Calculated properties

When the band of the O-H stretch of OH bonded to Ga and Si (one mode per cell) at the reacting site after the step Ga-O-H* + HfCl4 → Ga-O-HfCl3* + HCl (earlier: GaMe3 binds at O-H and loses Me as CH4, then H2O replaces the grafted group's Me with OH, releasing CH4 (twice)) on α-cristobalite SiO2(101) surface with 4.9 single silanol groups per nm² (lateral cell size 1.6 nm²) is calculated with r²SCAN+rVV10 (remark: the product may have lower forms), the average length of the stretching bonds is 0.967 Å and the interatomic force constant along the bond axis, from the Cartesian Hessian is 47.2 eV/Å².